DFT results

O vacancy in amorphous In–Si–O with a cation ratio In:Si of 14:1 (electron chemical potential at the CBM, 19 sampled sites that can bind excess electrons) was studied in hybrid DFT (HSE06) (remark: a learned potential made the glass; not checked against measurements), where its share of sites whose stable charge is +2 equals 95 % and its share of sites whose stable charge is 0 equals 5 %.

an O vacancy in amorphous In-Ge oxide (In:Ge = 5:1) (21 sampled sites that can trap electrons, Fermi level at the conduction band minimum) was studied in HSE06 (relaxed in HSE06) (remark: a learned potential made the glass; not checked against measurements), where its share of sites whose stable charge is +2 equals 86 % and its share of sites whose stable charge is 0 equals 14 %.